Calculated properties

Task: estimate the PET-MAD-S 1.6 (machine-learned potential) result for WMoAl10 (No. 149).
Answer: G_VRH 88.27 GPa, Hill-averaged Young's modulus 215.1 GPa, C11 235.2 GPa, C12 79.59 GPa, C13 61.79 GPa and C33 270.8 GPa

Q: What does DFT-LDA give for Sn3SiGe4 (No. 215)?
A: The G_VRH is 41.89 GPa, the Hill-averaged Young's modulus is 102.4 GPa and the formation energy referenced to the F-43m phases of SiGe and SnGe is 26.69 meV atom⁻¹.

Q: What does EAM (force field) give for Pt3Au (No. 221)?
A: The G_VRH is 47.35 GPa, the Hill-averaged Young's modulus is 130.2 GPa, the mixing enthalpy (reference states: Au and Pt, both in space group Fm-3m) is 65.53 meV atom⁻¹, the Poisson's ratio (Voigt–Reuss–Hill average) is 0.375, the speed of sound (longitudinal, polycrystalline) is 3.429 km/s and the polycrystalline transverse sound velocity is 1.534 km/s.

Q: What does PET-OMAD-S (machine-learned potential) give for Ru3Rh4 (No. 12)?
A: The G_VRH is 192.4 GPa and the Hill-averaged Young's modulus is 474.2 GPa.